Relaxed structures from a DFT study of a Si vacancy near the interface of Si4O5N2 on Si(001)

They can include metastable forms and reference structures, such as a clean host or a free molecule. Learned potentials proposed many of the starting structures, and made any amorphous part.

A periodic cell (H6N22O54Si153, charge -1, net moment 1 μB), relaxed in r2SCAN:
235
Lattice="11.5491 0 0 0 11.5491 0 -0.5436 -0.5228 28.8671" pbc="T T T"
O 10.924 7.297 0.156
O 3.296 11.335 0.322
O 0.392 11.367 0.309
Si 10.297 11.425 0.516
Si 9.313 3.843 0.555
O 5.135 6.039 0.594
Si 4.939 11.26 0.627
Si 2.201 3.57 0.663
Si 4.564 7.552 0.658
Si 5.197 3.292 0.834
Si 9.481 7.456 1.002
Si 2.263 7.614 1.022
Si 1.842 11.369 1.13
Si 9.553 1.801 1.819
O 5.54 8.088 1.847
Si 5.462 5.252 2.041
Si 1.787 5.545 2.023
Si 9.544 9.589 1.972
Si 5.471 1.467 2.145
Si 1.828 1.845 2.244
Si 9.383 5.522 2.219
Si 5.519 9.679 2.298
Si 1.803 9.445 2.394
Si 7.568 1.742 3.273
Si 11.338 1.88 3.425
Si 7.385 5.624 3.408
Si 11.395 5.581 3.434
Si 7.601 9.672 3.402
Si 3.637 5.58 3.512
Si 11.321 9.482 3.537
Si 3.682 1.744 3.646
Si 3.672 9.589 3.755
Si 7.47 3.677 4.74
Si 7.475 7.626 4.712
Si 11.329 -0.07 4.814
Si 7.556 -0.042 4.833
Si 11.329 7.52 4.827
Si 3.672 3.711 4.927
Si 11.353 3.73 4.87
Si 3.672 7.533 4.886
Si 3.611 -0.077 5.071
Si 5.626 -0.092 6.241
Si 9.434 -0.064 6.229
Si 5.615 3.705 6.227
Si 9.382 3.739 6.17
Si 1.706 7.562 6.203
Si 5.612 7.579 6.195
Si 9.376 7.56 6.153
Si 1.637 -0.078 6.281
Si 1.716 3.714 6.252
Si 9.396 9.506 7.531
Si 1.684 1.824 7.642
Si 5.583 1.805 7.611
Si 9.398 1.854 7.601
Si 1.706 5.658 7.597
Si 5.607 5.656 7.572
Si 9.373 5.659 7.564
Si 1.667 9.504 7.554
Si 5.574 9.507 7.564
Si 3.654 5.672 8.94
Si 11.31 5.667 8.945
Si 3.606 9.528 8.89
Si 7.483 9.518 8.933
Si 11.309 9.519 8.92
Si 3.642 1.805 8.952
Si 7.473 1.833 8.985
Si 11.312 1.833 8.98
Si 7.483 5.67 8.978
Si 3.62 -0.125 10.294
Si 7.479 -0.111 10.316
Si 11.326 -0.115 10.316
Si 3.631 3.731 10.307
Si 11.317 3.745 10.334
Si 3.605 7.631 10.282
Si 7.452 7.613 10.32
Si 11.323 7.621 10.292
Si 7.409 3.757 10.352
Si 9.359 3.687 11.639
Si 9.399 7.642 11.639
Si 1.711 -0.143 11.681
Si 5.536 -0.099 11.659
Si 9.403 -0.126 11.684
Si 1.718 3.706 11.684
Si 1.685 7.604 11.681
Si 5.504 7.723 11.67
Si 5.478 3.832 11.766
Si 9.338 5.657 12.861
Si 5.509 1.813 13.021
Si 1.662 5.639 13.017
Si 1.711 1.772 13.069
Si 9.381 1.787 13.06
Si 5.281 5.868 13.073
Si 1.83 9.512 13.088
Si 9.408 9.524 13.087
Si 5.517 9.615 13.126
Si 7.376 5.853 14.086
Si 11.204 5.448 14.237
Si -0.237 1.698 14.428
Si 7.422 1.766 14.395
Si -0.158 9.429 14.367
Si 3.643 1.804 14.451
Si 7.496 9.662 14.503
Si 3.693 9.284 14.572
Si 3.347 5.948 14.665
Si 7.238 3.909 15.299
Si -0.155 7.371 15.506
Si 7.483 7.613 15.642
Si 3.738 -0.182 15.74
Si 3.533 3.814 15.719
Si -0.201 -0.248 15.802
Si 11.202 3.595 15.81
Si 7.6 0 16.055
Si 8.999 3.87 16.733
Si 1.753 6.663 16.677
Si 5.514 4.464 16.818
Si 9.474 7.095 16.783
Si 1.772 0.16 16.96
H 1.742 1.657 17.006
Si 1.647 4.245 17.047
Si 5.777 6.825 17.061
Si 5.555 -0.065 17.287
N 9.256 5.433 17.405
Si 9.668 -0.066 17.47
O 8.254 2.772 17.778
O 1.798 7.717 17.972
O 5.395 10.095 18.219
N 5.629 1.317 18.427
O 5.959 3.931 18.35
N 9.843 7.599 18.433
O 10.209 1.089 18.543
O 9.498 10.195 18.458
Si 6.852 2.596 18.599
O 1.929 3.646 18.557
O 6.462 6.833 18.552
Si 9.715 5.965 18.937
Si 1.86 -0.119 19.279
O 11.113 5.32 19.444
Si 9.436 8.902 19.427
Si 1.905 8.271 19.501
N 3.563 -0.157 19.62
O 3.5 8.61 19.616
Si 4.469 9.908 19.56
Si 4.533 1.274 19.789
N 1.053 1.411 19.931
N 1.2 9.875 19.898
Si 10.878 1.248 20.028
Si 1.912 2.966 20.024
Si 7.213 7.035 19.951
N 7.851 8.648 20.038
O 7.372 2.326 20.107
N 8.54 5.901 20.157
O 1.362 7.02 20.477
N 3.478 2.478 20.571
O 7.595 -0.3 20.809
Si 0.463 5.635 20.76
O 10.422 8.952 20.771
O 5.461 9.701 20.823
O 10.664 -0.102 20.885
O 10.158 2.415 20.908
O 1.33 4.231 20.977
H 6.196 6.843 20.986
Si 7.064 9.741 21.072
Si -0.014 10.103 21.112
Si 7.046 1.179 21.227
N 5.368 1.117 21.346
Si 9.072 5.627 21.747
N 10.807 5.856 22.02
H 2.905 0.488 22.102
Si 3.882 1.577 22.07
O 8.678 4.138 22.234
Si 9.267 2.639 22.263
O 7.985 1.652 22.459
O 8.151 6.678 22.581
O 7.361 9.265 22.612
O 0.676 10.312 22.591
Si 7.269 7.809 23.319
O 5.678 7.424 23.372
O 3.957 2.034 23.641
O 10.183 2.429 23.568
H 1.339 4.784 23.714
Si 10.997 6.159 23.708
O 10.809 7.745 24.05
Si 1.054 10.854 24.103
H 7.099 4.373 24.337
N 0.893 5.466 24.313
O 3.252 8.075 24.334
O 2.545 -0.085 24.377
O 0.065 0.506 24.539
O 9.687 5.533 24.465
Si 4.737 7.507 24.687
Si 3.602 1.034 24.914
Si 10.53 1.637 24.923
N 7.859 7.745 24.928
N 0.9 9.466 25.095
N 7.137 4.945 25.17
Si 8.413 6.081 25.314
Si 10.925 8.745 25.329
O 4.941 0.276 25.424
O 4.628 6.02 25.368
O 9.808 9.903 25.446
Si 2.218 8.49 25.536
O 9.256 0.908 25.612
N 5.396 8.618 25.825
O -0.472 2.742 25.962
Si 1.369 5.545 25.969
Si 7.078 8.831 26.036
N 7.29 10.554 26.029
O 3.05 1.946 26.135
Si 5.757 5.138 26.167
O 1.84 7.07 26.228
Si 8.921 11.009 26.252
O 2.495 4.465 26.393
O 2.973 9.382 26.642
Si 5.949 -0.079 26.662
O 10.91 7.895 26.701
N 5.112 3.669 26.796
N 8.886 6.151 26.944
Si 3.417 3.283 27.017
N 0.016 5.24 27
Si 4.465 9.105 27.172
O 6.507 1.299 27.316
Si -0.378 3.593 27.33
O 6.309 6.032 27.418
Si 10.475 6.502 27.421
O 7.47 8.38 27.554
O 9.227 11.008 27.847
Si 6.086 2.753 27.939
Si 7.642 6.794 27.948
N 5.104 10.544 27.884
O 0.728 2.829 28.213
O 4.381 7.893 28.22
O 9.88 3.559 28.27
O 7.431 3.462 28.486
H 1.204 7.341 28.533
N 3.195 2.993 28.732

A periodic cell (H6N22O54Si153), relaxed in r2SCAN:
235
Lattice="11.5491 0 0 0 11.5491 0 -0.5436 -0.5228 28.8671" pbc="T T T"
O 10.924 7.292 0.151
O 3.299 11.332 0.322
O 0.395 11.363 0.308
Si 9.312 3.839 0.549
Si 10.301 11.42 0.513
O 5.141 6.036 0.594
Si 4.942 11.256 0.624
Si 2.2 3.568 0.667
Si 4.568 7.548 0.656
Si 5.193 3.287 0.831
Si 9.481 7.451 0.998
Si 2.267 7.609 1.019
Si 1.845 11.365 1.128
Si 9.556 1.797 1.815
O 5.541 8.083 1.849
Si 5.465 5.246 2.038
Si 1.79 5.544 2.024
Si 9.547 9.584 1.968
Si 5.474 1.463 2.143
Si 1.831 1.84 2.245
Si 9.387 5.517 2.214
Si 5.522 9.676 2.295
Si 1.806 9.441 2.391
Si 7.571 1.737 3.269
Si 11.34 1.876 3.422
Si 7.39 5.618 3.405
Si 11.398 5.577 3.432
Si 7.605 9.667 3.398
Si 3.641 5.578 3.51
Si 11.324 9.478 3.533
Si 3.686 1.74 3.644
Si 3.674 9.586 3.752
Si 7.475 3.671 4.737
Si 7.48 7.622 4.707
Si 11.331 -0.074 4.81
Si 7.56 -0.046 4.829
Si 11.333 7.516 4.824
Si 3.676 3.708 4.923
Si 11.357 3.725 4.867
Si 3.676 7.531 4.882
Si 3.614 -0.081 5.069
Si 9.38 7.556 6.149
Si 5.631 -0.097 6.236
Si 9.438 -0.07 6.226
Si 1.721 3.71 6.246
Si 5.619 3.701 6.222
Si 9.388 3.733 6.169
Si 1.71 7.559 6.198
Si 5.617 7.575 6.19
Si 1.639 -0.082 6.277
Si 9.401 9.501 7.528
Si 1.689 1.821 7.636
Si 5.587 1.801 7.605
Si 9.404 1.848 7.601
Si 1.71 5.654 7.591
Si 5.611 5.652 7.566
Si 9.379 5.655 7.559
Si 1.671 9.501 7.55
Si 5.579 9.503 7.559
Si 3.647 1.8 8.947
Si 3.659 5.668 8.933
Si 11.317 5.662 8.94
Si 3.611 9.524 8.884
Si 7.488 9.514 8.928
Si 11.315 9.515 8.918
Si 7.474 1.83 8.981
Si 11.322 1.827 8.979
Si 7.488 5.666 8.971
Si 3.626 -0.131 10.289
Si 7.486 -0.115 10.31
Si 11.34 -0.122 10.318
Si 3.633 3.727 10.299
Si 11.322 3.741 10.329
Si 7.412 3.756 10.347
Si 3.609 7.626 10.274
Si 7.458 7.608 10.312
Si 11.331 7.616 10.287
Si 9.361 3.683 11.632
Si 9.405 7.642 11.63
Si 1.728 -0.158 11.689
Si 5.543 -0.096 11.651
Si 9.412 -0.119 11.676
Si 1.723 3.695 11.677
Si 1.694 7.593 11.678
Si 5.509 7.719 11.66
Si 5.479 3.83 11.759
Si 9.353 5.655 12.848
Si 5.509 1.814 13.013
Si 1.661 5.627 13.009
Si 1.71 1.765 13.065
Si 9.385 1.791 13.062
Si 5.274 5.869 13.066
Si 1.846 9.488 13.1
Si 9.434 9.53 13.068
Si 5.529 9.613 13.111
Si 7.38 5.846 14.058
Si 11.207 5.435 14.236
Si -0.235 1.689 14.429
Si 3.644 1.789 14.44
Si 7.417 1.759 14.391
Si -0.146 9.431 14.369
Si 7.516 9.722 14.466
Si 3.73 9.304 14.584
Si 3.348 5.932 14.659
Si 7.254 3.911 15.296
Si -0.134 7.365 15.489
Si 7.592 7.66 15.556
Si 3.499 3.798 15.699
Si -0.194 -0.252 15.806
Si 3.744 -0.173 15.756
Si 11.203 3.585 15.811
Si 7.609 0.013 16.067
Si 9.006 3.864 16.742
Si 1.752 6.653 16.679
Si 5.482 4.373 16.811
Si 9.521 7.092 16.787
Si 1.774 0.158 16.969
H 1.742 1.655 17.007
Si 6.084 6.658 16.968
Si 1.635 4.238 17.06
Si 5.56 -0.073 17.296
N 9.246 5.436 17.401
Si 9.68 -0.067 17.476
O 8.251 2.776 17.785
O 1.806 7.707 17.967
O 5.393 10.078 18.21
O 5.947 3.91 18.348
N 5.636 1.305 18.436
N 9.846 7.594 18.433
O 9.499 10.187 18.45
O 10.212 1.089 18.545
O 6.476 6.837 18.512
Si 6.857 2.578 18.615
O 1.94 3.637 18.558
Si 9.713 5.958 18.941
Si 1.862 -0.127 19.287
O 11.11 5.309 19.437
Si 9.441 8.902 19.43
Si 1.906 8.263 19.503
N 3.567 -0.167 19.616
O 3.504 8.597 19.605
Si 4.469 9.898 19.559
Si 4.535 1.263 19.8
N 1.055 1.403 19.932
N 1.202 9.864 19.896
Si 10.88 1.242 20.035
Si 1.915 2.957 20.031
Si 7.22 7.037 19.953
N 7.849 8.645 20.026
O 7.373 2.325 20.12
N 8.529 5.89 20.147
O 1.357 7.009 20.467
N 3.482 2.47 20.573
O 7.596 -0.304 20.8
Si 0.457 5.626 20.761
O 10.423 8.945 20.769
O 5.464 9.691 20.817
O 10.665 -0.114 20.878
O 10.158 2.407 20.912
H 6.154 6.841 20.933
O 1.325 4.223 20.973
Si 7.064 9.74 21.073
Si -0.01 10.095 21.118
Si 7.048 1.171 21.239
N 5.37 1.107 21.353
Si 9.062 5.62 21.749
N 10.798 5.853 22.011
H 2.907 0.482 22.1
Si 3.883 1.571 22.081
O 8.667 4.129 22.221
Si 9.268 2.634 22.27
O 7.992 1.64 22.466
O 8.126 6.682 22.548
O 7.366 9.262 22.606
O 0.684 10.305 22.587
Si 7.262 7.808 23.32
O 5.672 7.429 23.363
O 3.957 2.031 23.646
O 10.184 2.438 23.573
H 1.284 4.727 23.732
Si 10.992 6.157 23.704
O 10.811 7.743 24.043
Si 1.056 10.85 24.105
H 7.095 4.36 24.338
N 0.886 5.459 24.305
O 3.25 8.076 24.329
O 2.546 -0.088 24.375
O 9.668 5.533 24.439
O 0.062 0.503 24.522
Si 4.733 7.506 24.683
Si 3.602 1.028 24.921
Si 10.534 1.634 24.925
N 7.858 7.74 24.922
N 0.899 9.463 25.093
N 7.13 4.94 25.166
Si 8.406 6.074 25.313
Si 10.924 8.742 25.326
O 4.942 0.272 25.423
O 4.625 6.018 25.361
O 9.807 9.9 25.44
Si 2.217 8.486 25.533
O 9.26 0.906 25.611
N 5.396 8.615 25.821
O -0.456 2.734 25.961
Si 1.364 5.538 25.964
Si 7.078 8.828 26.034
N 7.292 10.552 26.025
O 3.046 1.938 26.14
Si 5.751 5.135 26.164
O 1.834 7.064 26.217
Si 8.923 11.006 26.25
O 2.49 4.456 26.386
O 2.972 9.374 26.642
Si 5.952 -0.081 26.662
O 10.908 7.888 26.694
N 5.108 3.666 26.794
N 8.885 6.144 26.938
Si 3.414 3.279 27.016
N 0.013 5.234 26.997
Si 4.465 9.101 27.17
O 6.509 1.297 27.314
Si -0.379 3.587 27.33
O 6.307 6.03 27.411
Si 10.474 6.496 27.417
O 7.474 8.375 27.549
O 9.23 11.003 27.844
Si 6.083 2.75 27.937
Si 7.641 6.788 27.943
N 5.105 10.541 27.882
O 0.717 2.826 28.225
O 4.385 7.891 28.22
O 9.866 3.548 28.251
O 7.421 3.463 28.495
H 1.204 7.334 28.531
N 3.19 2.993 28.732

A periodic cell (H6N22O54Si153, charge +1, net moment 1 μB), relaxed in r2SCAN:
235
Lattice="11.5491 0 0 0 11.5491 0 -0.5436 -0.5228 28.8671" pbc="T T T"
O 10.929 7.289 0.167
O 3.303 11.326 0.324
O 0.396 11.353 0.309
Si 10.302 11.415 0.507
Si 9.314 3.838 0.556
O 5.145 6.026 0.595
Si 4.946 11.25 0.622
Si 2.207 3.557 0.66
Si 4.57 7.538 0.655
Si 5.205 3.279 0.83
Si 9.482 7.445 1.002
Si 2.267 7.596 1.014
Si 1.847 11.355 1.124
Si 9.556 1.79 1.811
O 5.535 8.071 1.857
Si 5.468 5.237 2.036
Si 1.79 5.531 2.019
Si 9.546 9.578 1.963
Si 5.477 1.454 2.142
Si 1.832 1.83 2.239
Si 9.383 5.511 2.221
Si 5.521 9.666 2.291
Si 1.807 9.428 2.384
Si 7.573 1.727 3.262
Si 11.34 1.866 3.414
Si 7.387 5.61 3.406
Si 11.397 5.565 3.428
Si 7.605 9.658 3.389
Si 3.64 5.567 3.503
Si 11.324 9.466 3.522
Si 3.686 1.73 3.635
Si 3.673 9.576 3.745
Si 7.473 3.658 4.729
Si 7.478 7.614 4.698
Si 7.559 -0.057 4.818
Si 11.333 -0.087 4.796
Si 11.333 7.505 4.814
Si 3.675 3.696 4.914
Si 11.355 3.71 4.861
Si 3.675 7.52 4.872
Si 3.613 -0.091 5.058
Si 9.379 7.543 6.134
Si 5.63 -0.109 6.221
Si 9.438 -0.087 6.209
Si 1.72 3.698 6.237
Si 5.618 3.688 6.212
Si 9.383 3.717 6.16
Si 1.711 7.546 6.186
Si 5.616 7.564 6.179
Si 1.637 -0.095 6.262
Si 9.378 5.641 7.54
Si 1.669 9.489 7.533
Si 5.583 9.493 7.543
Si 9.402 9.488 7.511
Si 1.685 1.804 7.622
Si 5.586 1.785 7.591
Si 9.4 1.823 7.585
Si 1.709 5.642 7.579
Si 5.612 5.639 7.551
Si 3.643 1.789 8.926
Si 3.661 5.649 8.915
Si 11.312 5.648 8.92
Si 3.611 9.511 8.858
Si 7.49 9.499 8.912
Si 11.313 9.501 8.899
Si 7.469 1.81 8.969
Si 11.316 1.817 8.96
Si 7.49 5.647 8.952
Si 3.61 7.617 10.245
Si 3.621 -0.15 10.268
Si 7.494 -0.138 10.303
Si 11.312 -0.135 10.293
Si 3.636 3.708 10.284
Si 7.428 3.734 10.325
Si 11.313 3.728 10.307
Si 7.474 7.591 10.287
Si 11.315 7.601 10.263
Si 1.711 -0.112 11.644
Si 5.529 -0.094 11.634
Si 1.716 3.691 11.643
Si 9.366 3.677 11.626
Si 1.689 7.555 11.629
Si 9.406 7.624 11.628
Si 5.517 7.666 11.616
Si 9.406 -0.129 11.686
Si 5.496 3.791 11.721
Si 9.355 5.644 12.851
Si 5.533 1.797 13.022
Si 1.663 5.609 12.985
Si 5.332 5.814 13.019
Si 1.711 9.481 13.014
Si 1.698 1.778 13.059
Si 9.389 1.788 13.056
Si 9.406 9.512 13.068
Si 5.649 9.552 13.064
Si 7.4 5.834 14.08
Si 11.22 5.445 14.232
Si 3.675 9.761 14.252
Si -0.235 1.712 14.431
Si 3.641 1.845 14.412
Si 7.44 1.764 14.404
Si -0.199 9.44 14.396
Si 3.406 5.882 14.545
Si 7.539 9.652 14.539
Si 7.263 3.905 15.309
Si -0.176 7.371 15.499
Si 7.487 7.59 15.639
Si 3.566 3.837 15.748
Si -0.211 -0.226 15.806
Si 3.731 -0.082 15.845
Si 11.217 3.612 15.819
Si 7.621 0.009 16.065
Si 9.017 3.872 16.755
Si 5.558 4.472 16.838
Si 1.678 6.707 16.753
Si 9.466 7.089 16.811
Si 1.725 0.179 17.01
H 1.71 1.676 17.014
Si 1.667 4.253 17.06
Si 5.789 6.828 17.091
Si 5.607 -0.058 17.331
N 9.275 5.431 17.424
Si 9.678 -0.057 17.499
O 8.272 2.766 17.783
O 1.726 7.757 18.019
O 5.402 10.093 18.217
N 5.651 1.324 18.439
O 5.984 3.931 18.361
N 9.839 7.609 18.439
O 10.234 1.1 18.548
O 9.498 10.198 18.462
Si 6.878 2.597 18.623
O 1.952 3.653 18.557
O 6.5 6.838 18.556
Si 9.732 5.973 18.962
Si 1.869 -0.102 19.334
O 11.15 5.356 19.443
Si 9.436 8.909 19.447
N 3.579 -0.146 19.609
Si 1.9 8.299 19.561
O 3.5 8.62 19.595
Si 4.477 9.914 19.571
Si 4.548 1.285 19.809
N 1.064 1.428 19.946
N 1.212 9.9 19.943
Si 1.931 2.982 20.042
Si 7.229 7.033 19.979
Si 10.886 1.266 20.05
O 7.394 2.323 20.122
N 7.854 8.651 20.051
N 8.557 5.899 20.171
O 1.377 7.04 20.517
N 3.496 2.487 20.576
O 7.6 -0.3 20.812
Si 0.474 5.65 20.788
O 10.431 8.963 20.775
O 5.467 9.704 20.827
O 10.661 -0.088 20.889
O 10.164 2.436 20.914
O 1.347 4.245 20.977
H 6.189 6.832 20.986
Si 7.069 9.743 21.095
Si -0.021 10.12 21.149
Si 7.063 1.177 21.249
N 5.382 1.123 21.354
Si 9.08 5.629 21.773
N 10.815 5.856 22.032
H 2.918 0.497 22.098
Si 3.897 1.585 22.091
O 8.675 4.139 22.244
Si 9.278 2.647 22.283
O 8.005 1.649 22.473
O 8.151 6.696 22.569
O 7.363 9.271 22.628
O 0.665 10.328 22.616
Si 7.271 7.811 23.336
O 5.682 7.425 23.373
O 10.206 2.433 23.572
O 3.969 2.036 23.654
Si 11.008 6.156 23.727
H 1.285 4.707 23.759
O 10.829 7.741 24.065
Si 1.058 10.862 24.133
H 7.106 4.361 24.345
N 0.902 5.456 24.321
O 3.257 8.076 24.336
O 2.554 -0.083 24.374
O 9.682 5.531 24.454
O 0.076 0.516 24.564
Si 4.739 7.503 24.69
Si 3.61 1.03 24.928
Si 10.534 1.642 24.938
N 7.868 7.74 24.937
N 0.907 9.469 25.111
N 7.14 4.94 25.172
Si 8.416 6.073 25.323
Si 10.933 8.746 25.343
O 4.948 0.272 25.429
O 4.631 6.015 25.368
O 9.815 9.904 25.441
Si 2.225 8.49 25.541
O 9.254 0.91 25.608
N 5.404 8.61 25.829
O -0.478 2.753 25.971
Si 1.377 5.542 25.979
Si 7.085 8.825 26.045
N 7.296 10.548 26.029
O 3.05 1.941 26.142
Si 5.759 5.133 26.168
O 1.84 7.07 26.228
Si 8.926 11.008 26.247
O 2.502 4.462 26.405
O 2.982 9.377 26.65
Si 5.959 -0.084 26.665
O 10.91 7.899 26.716
N 5.117 3.662 26.797
N 8.893 6.143 26.95
Si 3.423 3.278 27.02
N 0.025 5.242 27.013
Si 4.474 9.098 27.174
O 6.519 1.292 27.319
Si -0.373 3.597 27.341
O 6.312 6.026 27.419
Si 10.482 6.501 27.43
O 7.477 8.374 27.563
O 9.234 11.007 27.843
Si 6.095 2.747 27.934
Si 7.645 6.785 27.948
N 5.114 10.537 27.887
O 0.732 2.82 28.214
O 4.391 7.89 28.229
O 9.891 3.563 28.29
O 7.435 3.459 28.488
H 1.205 7.327 28.527
N 3.201 2.983 28.736

A periodic cell (H6N22O54Si153, charge +1, net moment 1 μB), relaxed in r2SCAN:
235
Lattice="11.5491 0 0 0 11.5491 0 -0.5436 -0.5228 28.8671" pbc="T T T"
O 10.924 7.292 0.161
O 3.299 11.332 0.321
O 0.393 11.361 0.307
Si 10.299 11.419 0.508
Si 9.309 3.84 0.555
O 5.142 6.033 0.593
Si 4.941 11.255 0.621
Si 2.203 3.563 0.662
Si 4.566 7.545 0.655
Si 5.2 3.284 0.831
Si 9.478 7.45 1
Si 2.265 7.606 1.012
Si 1.844 11.363 1.123
Si 9.553 1.795 1.812
O 5.533 8.079 1.855
Si 5.465 5.245 2.035
Si 1.787 5.541 2.017
Si 9.544 9.584 1.963
Si 5.474 1.459 2.141
Si 1.829 1.837 2.24
Si 9.381 5.517 2.219
Si 5.518 9.673 2.291
Si 1.804 9.437 2.385
Si 7.57 1.735 3.263
Si 11.338 1.874 3.415
Si 7.384 5.619 3.404
Si 11.396 5.575 3.426
Si 7.603 9.667 3.39
Si 3.637 5.577 3.503
Si 11.322 9.475 3.524
Si 3.684 1.738 3.637
Si 3.671 9.585 3.747
Si 7.471 3.669 4.728
Si 7.476 7.623 4.699
Si 11.33 -0.078 4.799
Si 7.558 -0.048 4.821
Si 11.331 7.514 4.814
Si 3.673 3.706 4.914
Si 11.355 3.722 4.859
Si 3.673 7.529 4.874
Si 3.611 -0.082 5.061
Si 9.377 7.553 6.136
Si 5.628 -0.098 6.226
Si 9.437 -0.073 6.214
Si 1.719 3.708 6.236
Si 5.616 3.699 6.212
Si 9.383 3.731 6.156
Si 1.707 7.556 6.188
Si 5.614 7.575 6.181
Si 1.635 -0.085 6.267
Si 9.376 5.652 7.543
Si 1.667 9.498 7.538
Si 5.578 9.502 7.547
Si 9.4 9.498 7.514
Si 1.685 1.818 7.624
Si 5.584 1.799 7.593
Si 9.401 1.845 7.584
Si 1.708 5.652 7.58
Si 5.609 5.65 7.553
Si 3.643 1.799 8.931
Si 3.658 5.663 8.919
Si 11.311 5.658 8.923
Si 3.608 9.523 8.867
Si 7.488 9.513 8.914
Si 11.311 9.512 8.904
Si 7.473 1.827 8.964
Si 11.315 1.831 8.962
Si 7.487 5.66 8.954
Si 3.619 -0.134 10.272
Si 7.488 -0.117 10.296
Si 11.32 -0.119 10.293
Si 3.633 3.723 10.286
Si 11.318 3.741 10.315
Si 7.42 3.75 10.329
Si 3.607 7.626 10.255
Si 7.465 7.603 10.292
Si 11.32 7.61 10.268
Si 5.538 -0.091 11.628
Si 9.363 3.68 11.623
Si 1.688 7.577 11.649
Si 9.402 7.634 11.622
Si 5.513 7.694 11.631
Si 1.709 -0.127 11.653
Si 9.406 -0.117 11.671
Si 1.721 3.698 11.66
Si 5.487 3.808 11.733
Si 9.365 5.65 12.843
Si 5.516 1.806 13.011
Si 1.668 5.626 12.998
Si 5.311 5.841 13.033
Si 1.749 9.5 13.031
Si 1.697 1.774 13.056
Si 9.387 1.792 13.057
Si 9.416 9.525 13.057
Si 5.585 9.591 13.065
Si 7.395 5.827 14.059
Si 11.219 5.438 14.234
Si -0.237 1.7 14.429
Si 7.424 1.748 14.389
Si 3.636 1.813 14.419
Si -0.183 9.442 14.38
Si 3.673 9.571 14.395
Si 7.518 9.716 14.482
Si 3.395 5.898 14.606
Si 7.275 3.893 15.302
Si -0.147 7.37 15.485
Si 7.59 7.646 15.553
Si 3.515 3.81 15.714
Si -0.207 -0.238 15.808
Si 3.725 -0.102 15.811
Si 11.215 3.596 15.817
Si 7.61 0.011 16.073
Si 1.712 6.684 16.73
Si 9.021 3.858 16.757
Si 5.509 4.342 16.821
Si 9.517 7.085 16.805
Si 1.738 0.172 17.002
H 1.704 1.669 17.023
Si 6.131 6.602 16.993
Si 1.649 4.245 17.072
Si 5.575 -0.077 17.315
N 9.252 5.431 17.417
Si 9.68 -0.066 17.491
O 8.262 2.766 17.791
O 1.748 7.736 18.002
O 5.382 10.065 18.2
N 5.648 1.295 18.446
O 5.958 3.89 18.361
N 9.841 7.595 18.441
O 10.222 1.09 18.549
O 6.51 6.811 18.525
O 9.495 10.185 18.454
Si 6.874 2.563 18.631
O 1.952 3.643 18.564
Si 9.723 5.958 18.959
Si 1.862 -0.119 19.321
O 11.132 5.327 19.44
Si 9.438 8.903 19.443
Si 1.895 8.279 19.545
N 3.571 -0.165 19.613
O 3.497 8.598 19.596
Si 4.467 9.896 19.562
Si 4.542 1.262 19.814
N 1.058 1.412 19.945
N 1.204 9.879 19.93
Si 10.881 1.252 20.048
Si 1.925 2.964 20.045
Si 7.234 7.026 19.981
N 7.847 8.639 20.037
O 7.388 2.311 20.131
N 8.542 5.881 20.163
O 1.363 7.019 20.498
N 3.491 2.47 20.577
O 7.597 -0.311 20.806
Si 0.463 5.631 20.782
O 10.423 8.951 20.776
O 5.464 9.689 20.814
O 10.656 -0.105 20.883
O 10.157 2.42 20.914
H 6.15 6.829 20.939
O 1.334 4.228 20.978
Si 7.063 9.734 21.086
Si -0.021 10.107 21.144
Si 7.057 1.162 21.256
N 5.376 1.106 21.36
Si 9.068 5.615 21.773
N 10.802 5.849 22.024
H 2.913 0.483 22.101
Si 3.89 1.573 22.094
O 8.663 4.125 22.236
Si 9.273 2.634 22.283
O 8.002 1.632 22.477
O 8.124 6.688 22.543
O 7.36 9.261 22.616
O 0.668 10.321 22.608
Si 7.259 7.805 23.332
O 5.67 7.425 23.365
O 10.2 2.433 23.573
O 3.961 2.033 23.653
Si 10.998 6.155 23.721
H 1.258 4.69 23.762
O 10.82 7.74 24.055
Si 1.055 10.858 24.129
H 7.101 4.35 24.348
N 0.891 5.454 24.315
O 3.25 8.076 24.331
O 2.55 -0.087 24.376
O 9.664 5.532 24.435
O 0.071 0.513 24.554
Si 4.731 7.503 24.687
Si 3.604 1.028 24.93
Si 10.532 1.638 24.937
N 7.86 7.736 24.928
N 0.9 9.466 25.105
N 7.131 4.938 25.169
Si 8.407 6.069 25.321
Si 10.926 8.744 25.337
O 4.945 0.271 25.426
O 4.624 6.015 25.364
O 9.808 9.901 25.437
Si 2.219 8.488 25.538
O 9.252 0.907 25.607
N 5.398 8.611 25.823
O -0.479 2.75 25.968
Si 1.369 5.539 25.974
Si 7.078 8.825 26.039
N 7.292 10.548 26.025
O 3.045 1.938 26.144
Si 5.751 5.132 26.166
O 1.835 7.066 26.221
Si 8.921 11.005 26.247
O 2.494 4.458 26.395
O 2.975 9.375 26.646
Si 5.955 -0.083 26.664
O 10.906 7.893 26.707
N 5.111 3.662 26.795
N 8.889 6.141 26.944
Si 3.417 3.278 27.02
N 0.018 5.239 27.008
Si 4.468 9.1 27.172
O 6.514 1.294 27.316
Si -0.378 3.594 27.34
O 6.307 6.028 27.413
Si 10.477 6.499 27.427
O 7.475 8.373 27.554
O 9.23 11.005 27.841
Si 6.089 2.748 27.935
Si 7.641 6.786 27.946
N 5.108 10.539 27.884
O 0.728 2.821 28.215
O 4.388 7.891 28.224
O 9.884 3.561 28.283
O 7.43 3.461 28.486
H 1.202 7.336 28.526
N 3.196 2.989 28.736
